DFT results

| formula | case | theory | remark | result |
|---|---|---|---|---|
| amorphous Ga-Zn mixed oxide with a molar Ga-to-Zn ratio of 1:2 | O atom (of a hydroxyl; neighbours Zn at 1.92 Å (which has 4 O), Zn at 2.01 Å (4 O), Zn at 2.09 Å (5 O); H at 1.038 Å; 1.04 Å from the defect) at interstitial H (charge -1; as a hydroxyl; nearest metals Zn at 2.2 Å, Zn at 2.4 Å, Zn at 2.4 Å, Zn at 2.5 Å and Zn at 2.6 Å) | LAK ΔSCF on r2SCAN geometries | a learned potential made the glass; metals trap two of the electrons, and in HSE06 such forms are almost never as stable as charge +1; includes a lasting rearrangement of the glass; without the cell's charged background, about 0.2 eV higher per unit of positive charge | ΔBE(O 1s) relative to the O mean in the defect-free film 0.81 eV |
| amorphous HfO2 on amorphous In3GaZn2O8 | O atom (bonded to 2 Hf at 2.08 to 2.10 Å and 1 In at 2.13 Å; 1.9 Å from the defect's centre; 0.9 Å into the amorphous HfO2 from the interface) at an O vacancy (charge +2; 0.7 Å into the amorphous In3GaZn2O8 from the interface) in a stack | HSE06 ΔSCF | atoms' shifts narrowly missed their lab check; one small model of the interface | ΔBE(O 1s) vs. the interior mean of defect-free amorphous HfO2 1.06 eV |
| amorphous Ga-Zn mixed oxide with a molar Ga-to-Zn ratio of 2:1 | O atom (neighbours Ga at 1.92 Å (which has 4 O), Zn at 1.95 Å (3 O), Zn at 2.00 Å (4 O), Ga at 2.12 Å (5 O); 2.38 Å from the defect) at an O vacancy holding two H (charge 0; as two H on metals; the missing O was bonded to 2 Ga and 1 Zn; nearest metals Ga at 2.0 Å, Zn at 2.0 Å, Ga at 2.3 Å, Ga at 3.2 Å and Ga at 3.2 Å) | LAK ΔSCF on r2SCAN geometries | not checked against measurements; a learned potential made the glass | ΔBE(O 1s) relative to the O mean in the defect-free film 0.46 eV |
| clean bixbyite Y2O3(111) surface | O atom (bonded to H and C, and to Y of the surface) of intact adsorbed HCOOH, at a coverage of 0.52/nm² | PBEsol ΔSCF on r2SCAN+rVV10 geometries | not checked against measurements; at best metastable, as a reacted form is lower | O 1s core-level shift (CLS) from the O with H and C as bonded neighbors in an isolated HCOOH molecule -3.33 eV |
| amorphous Ga-Zn mixed oxide with a molar Ga-to-Zn ratio of 5:1 | O atom (neighbours Ga at 1.88 Å (which has 5 O), Ga at 1.93 Å (4 O), Ga at 1.94 Å (4 O); 2.35 Å from the defect) at interstitial H (charge -1; as H on metal; nearest metals Ga at 1.7 Å, Ga at 1.9 Å, Ga at 2.7 Å, Ga at 3.3 Å and Ga at 3.4 Å) | r2SCAN ΔSCF | not checked against measurements; a learned potential made the glass; usually not the lowest form at this charge; without the cell's charged background, about 0.2 eV higher per unit of positive charge | ΔBE(O 1s) relative to the O mean in the defect-free film -0.36 eV |
| a-InGaZnO4 at a low density of 5.24 g/cm³ | hydroxyl's O at interstitial H (charge +1) | r2SCAN ΔSCF | a learned potential made the glass; without the cell's charged background, about 0.2 eV higher per unit of positive charge; some sites aren't minima in HSE06; some sites include a lasting rearrangement of the glass | mean O 1s binding-energy shift of the 5 sites coordinated by 1 In and 1 Ga, referenced to the mean for O in the defect-free film 1.68 eV; mean O 1s core-level binding-energy shift over the 3 sites bonded to 3 Zn (relative to the O mean in the defect-free film) 1.39 eV |
| Al2O3 on In3GaZn2O8 (both amorphous) | O atom (bonded to 3 Al at 1.79 to 1.86 Å; 2.7 Å from the defect's centre; 1.2 Å into the amorphous Al2O3 from the interface) at an O vacancy (charge 0; 1.1 Å into the amorphous In3GaZn2O8 from the interface) in a stack | HSE06 ΔSCF | atoms' shifts narrowly missed their lab check; one small model of the interface; includes a wider rearrangement of the stack; atoms move off their sites | ΔEB(O 1s) relative to the same atom in the defect-free system -0.16 eV |
| clean TiN(100) | O atom (in C9H21O3Ti; bonded to C and Ti, and to Ti of the surface; one of 3 alike) of the adsorbed product of the step Ti(OiPr)4 → Ti(OiPr)3* + OiPr*, at a coverage of 0.86/nm² | RPBE ΔSCF on r2SCAN+rVV10 geometries | not checked against measurements; not fully relaxed in its magnetic state; the product may have lower forms; the hole is probably overscreened in this small cell | core-level O 1s binding-energy shift (relative to O bonded to C and Ti in gaseous Ti(OiPr)4, after adding the adsorbate-free surface's work function) -1.34 eV |